Computed values

substitutional N on an O site near the amorphous Al2O3/amorphous InGaZnO4 interface, 0.4 Å into the amorphous Al2O3 from interface 2, at a site bonded to 2 Al + 2 In, Fermi level at the VBM of amorphous InGaZnO4, against N2 molecules and O2 molecules by r²SCAN (remark: one site in one model; includes a wider rearrangement of the stack; an unsure charge correction; not checked against measurements) -> defect formation energy in charge state +5 0.91 eV, defect formation energy in charge state +4 1.25 eV
CH2OH on Rh(211) precovered with C5HF6O2 (hfac) at 1.7 per nm², 1.78 nm² cell, hfac: hexafluoroacetylacetonate by optB88-vdW//rev-vdW-DF2 (remark: the same calculation in rev-vdW-DF2 missed its lab check on clean surfaces; the layer has a lower arrangement that the search missed; the search may have missed a lower arrangement of the layer) -> formation energy referenced to gas-phase CH4, H2O and H2 0.35 eV